{"formula": "monoclinic HfO2", "xc": "DFT (LDA)", "magnetization M [Bohr magnetons per atom]": 0.0}
{"formula": "TlNi2Se2", "sg": "I4/mmm", "xc": "DFT (r2SCAN)", "density [g/cc]": 7.88, "energy above the lowest-energy combination of other phases [meV/atom]": 39, "atomisation energy per atom [eV/atom]": 3.60, "DOS at EF [per eV per atom]": 0.51}
{"formula": "MoZnAl2", "sg": "I4/mmm, No. 139", "case": "(112) facet", "xc": "DFT (r2SCAN)", "vacuum work function [eV]": 4.5}
{"formula": "ordered Sn0.5Ge0.5S2", "sg": "I-4, No. 82", "xc": "DFT (r2SCAN)", "E_form [eV/atom]": -0.4}